Within MACE-MPA-0 (machine-learned potential), Cd2ZnTe3 (Imm2) (-0.75% uniaxial strain along [001]) is found to have an energy relative to the unstrained cell of 0.137 meV/atom and a uniaxial stress, positive in tension of -0.169 GPa.
Within PBE, Pb2TeS (R-3m) (+1.5% biaxial strain in the (0001) plane) is found to have an energy relative to the unstrained cell of 2.844 meV/atom and a mean in-plane stress, positive in tension of 0.976 GPa.
HfTi4N5 (R-3m) (+2% biaxial strain in the (0001) plane, other dimensions held) was studied in GFN1-xTB (tight binding), where its energy relative to the unstrained cell equals 13.48 meV/atom and its mean in-plane stress, positive in tension equals 9.379 GPa.
ordered Mo<sub>0.5</sub>W<sub>0.5</sub>S<sub>2</sub> (No. 187) (-2% (0001) biaxial strain) was studied in LDA, where its energy relative to the unstrained cell equals 14.13 meV/atom and its mean in-plane stress, positive in tension equals -6.614 GPa.
A sheet of HfSe2 (+0.5% biaxial strain in its plane) was studied in PET-OMAD-S (machine-learned potential), where its energy relative to the unstrained cell equals 0.570 meV/atom and its mean in-plane stress, positive in tension equals 0.483 N/m.
Within r2SCAN, PbS<sub>2</sub> (No. 140) (+1% (100) biaxial strain) is found to have an energy relative to the unstrained cell of 0.870 meV/atom and a mean in-plane stress, positive in tension of 0.606 GPa.
MgZn4O5 (Cm) (-2.4% biaxial strain in the (100) plane) was studied in PBE, where its energy relative to the unstrained cell equals 8.476 meV/atom and its mean in-plane stress, positive in tension equals -4.441 GPa.
CdSn<sub>3</sub>S<sub>4</sub> (No. 166) (-1.5% axial strain in the [0001] direction) was studied in PBE, where its energy relative to the unstrained cell equals 0.980 meV/atom and its uniaxial stress, positive in tension equals -0.818 GPa.
Within Stillinger-Weber (force field), an isolated sheet of MoSeTe (+2.4% in-plane biaxial strain) is found to have an energy relative to the unstrained cell of 13.82 meV/atom and a mean in-plane stress, positive in tension of 2.562 N/m.
Ga3Al2P4As (Cm) (+1% uniaxial strain along [001]) was studied in GFN1-xTB (tight binding), where its energy relative to the unstrained cell equals 0.792 meV/atom and its uniaxial stress, positive in tension equals 1.145 GPa.
MgZn5O6 (Cm) (-3.6% biaxial strain in the (001) plane) was studied in rigid-ion Morse (force field), where its energy relative to the unstrained cell equals 19.34 meV/atom and its mean in-plane stress, positive in tension equals -7.768 GPa.
HfZr<sub>2</sub>S<sub>3</sub>Se<sub>3</sub> (No. 156) (-3% axial strain in the [11-20] direction) was studied in rev-vdW-DF2, where its energy relative to the unstrained cell equals 8.494 meV/atom and its uniaxial stress, positive in tension equals -3.850 GPa.
Within PBE, CdHgSSe (R3m) (-1.5% uniaxial strain along [0001], other dimensions held) is found to have an energy relative to the unstrained cell of 1.617 meV/atom and a uniaxial stress, positive in tension of -1.176 GPa.
Within PBEsol, MnFe2Ni3 (P2/m) (-1.5% biaxial strain in the (001) plane) (remark: doubtful) is found to have an energy relative to the unstrained cell of 6.843 meV/atom.
Within GFN1-xTB (tight binding), an isolated sheet of ordered W<sub>0.75</sub>Mo<sub>0.25</sub>S<sub>2</sub> (uniaxial strain ε<sub>yy</sub> = +2%, y in-plane and ⊥ shortest lattice vector) is found to have an energy relative to the unstrained cell of 3.707 meV/atom and a uniaxial stress, positive in tension of 1.936 N/m.
Sr<sub>2</sub>H<sub>3</sub>I (No. 164) (+2% axial strain in the [1-100] direction) was studied in PET-OMat-S (machine-learned potential), where its energy relative to the unstrained cell equals 0.938 meV/atom and its uniaxial stress, positive in tension equals 0.979 GPa.
anatase-type ZrO2 (I41/amd) (+2% biaxial strain in the (001) plane, other dimensions held) was studied in rigid-ion Morse (force field), where its energy relative to the unstrained cell equals 19.97 meV/atom and its mean in-plane stress, positive in tension equals 10.55 GPa.
Within PET-MAD-S 1.6 (machine-learned potential), Fe<sub>2</sub>Co (No. 155) (-2.25% (0001) biaxial strain) is found to have an energy relative to the unstrained cell of 19.63 meV/atom and a mean in-plane stress, positive in tension of -14.86 GPa.
GeSi5N8 (I-4) (-1% biaxial strain in the (110) plane) was studied in r2SCAN, where its energy relative to the unstrained cell equals 3.811 meV/atom and its mean in-plane stress, positive in tension equals -5.899 GPa.
Within LDA, Ge<sub>2</sub>SiN<sub>4</sub> (No. 122) (-1.5% (100) biaxial strain) is found to have an energy relative to the unstrained cell of 4.416 meV/atom and a mean in-plane stress, positive in tension of -4.497 GPa.
Within r2SCAN, ordered Ga<sub>0.5</sub>Al<sub>0.5</sub>Sb (No. 8) (+3% axial strain in the [010] direction) is found to have an energy relative to the unstrained cell of 6.696 meV/atom and a uniaxial stress, positive in tension of 2.431 GPa.
Within PET-OMAD-S (machine-learned potential), ordered Ge<sub>0.3</sub>Si<sub>0.7</sub> (No. 44) (+3% (001) biaxial strain) is found to have an energy relative to the unstrained cell of 14.27 meV/atom and a mean in-plane stress, positive in tension of 3.530 GPa.
InCu<sub>7</sub>O<sub>4</sub> (No. 12) (+2.25% (001) biaxial strain) was studied in PBEsol, where its energy relative to the unstrained cell equals 1.579 meV/atom and its mean in-plane stress, positive in tension equals 0.833 GPa.
Pb3STe2 (I4/mmm) (-1.6% biaxial strain in the (001) plane) was studied in PET-OMat-S (machine-learned potential), where its energy relative to the unstrained cell equals 5.816 meV/atom and its mean in-plane stress, positive in tension equals -1.839 GPa.
CuGaTi<sub>2</sub>O<sub>6</sub> (No. 146) (+1.6% [1-100] uniaxial strain, lateral dimensions fixed) was studied in SevenNet-0 (machine-learned potential), where its energy relative to the unstrained cell equals 2.403 meV/atom and its uniaxial stress, positive in tension equals 4.493 GPa.
Rh5B4 (P63/mmc) (-0.5% uniaxial strain along [11-20]) was studied in PBEsol, where its energy relative to the unstrained cell equals 0.176 meV/atom and its uniaxial stress, positive in tension equals -0.957 GPa.
Within PBEsol, InGaNAs (No. 160) (-2% (11-20) biaxial strain) (remark: doubtful) is found to have an energy relative to the unstrained cell of 4.671 meV/atom.
Al<sub>2</sub>NP (No. 156) (-2% (0001) biaxial strain) was studied in PET-OMat-S (machine-learned potential), where its energy relative to the unstrained cell equals 7.332 meV/atom and its mean in-plane stress, positive in tension equals -4.074 GPa.
Within SevenNet-l3i5 (machine-learned potential), Cr<sub>2</sub>SiO<sub>4</sub> (No. 70) (+3% axial strain in the [001] direction) is found to have an energy relative to the unstrained cell of 7.731 meV/atom and a uniaxial stress, positive in tension of 7.009 GPa.
ordered In<sub>0.4</sub>Ga<sub>0.4</sub>Al<sub>0.2</sub>Sb (No. 44) (-1.5% (001) biaxial strain) was studied in SevenNet-l3i5 (machine-learned potential), where its energy relative to the unstrained cell equals 2.303 meV/atom and its mean in-plane stress, positive in tension equals -0.761 GPa.
Ge<sub>3</sub>HfO<sub>8</sub> (No. 71) (+1.5% [010] uniaxial strain, lateral dimensions fixed) was studied in PET-MAD-S 1.6 (machine-learned potential), where its energy relative to the unstrained cell equals 3.170 meV/atom and its uniaxial stress, positive in tension equals 6.448 GPa.
Within PBE+D3(BJ), In<sub>2</sub>S<sub>3</sub> (No. 166) (+1% axial strain in the [1-100] direction) is found to have an energy relative to the unstrained cell of 0.618 meV/atom and a uniaxial stress, positive in tension of 0.910 GPa.